Computed values

transition-state theory on HSE06-D3(BJ)//r²SCAN+rVV10 gives the reaction O-H* + HfCp(NMe2)3 → O-Hf(C5H5)(NMe2)2* + HNMe2 (HfCp(NMe2)3 = (cyclopentadienyl)tris(dimethylamido)hafnium) on amorphous SiO2 with a methylated surface, used as a model of SiOCH, having 2.8 Si-CH3 and 1.4 OH per square nanometer (A = 1.45 nm², P = 10 Pa) (remark: r2SCAN+rVV10 missed its lab check on sticking probabilities; one patch of a glass that a learned potential made; the slab may have a lower form) a log₁₀ of the net reaction rate per surface site (s⁻¹) at 150 °C, side reactions ignored of 4.1, a log₁₀ of the net reaction rate per surface site (s⁻¹) at 250 °C, side reactions ignored of 4.1, a log₁₀ of the net reaction rate per surface site (s⁻¹) at 350 °C, side reactions ignored of 3.8 and a log₁₀ of the net reaction rate per surface site (s⁻¹) at 450 °C, side reactions ignored of 3.1.